DFT results

orthorhombic Hg3ZnS2Te2 (Pmm2) by BEEF-vdW (remark: doubtful: the result may have an error that comes from the set-up or the analysis) => lowest optical phonon at the zone centre (negative if imaginary) -30.66 cm⁻¹
tetragonal Ag2AuIn (P4/mmm) by LDA => lowest optical phonon at the zone centre (negative if imaginary) 78.51 cm⁻¹
rock salt HfN, [110], [001] shear strain component = +1.8% by PET-OMAD-S (machine-learned potential) => lowest optical phonon at the zone centre (negative if imaginary) 515.2 cm⁻¹
rhombohedral F (R-3m), pressure: 1.5 GPa by rVV10 => lowest optical phonon at the zone centre (negative if imaginary) 61.30 cm⁻¹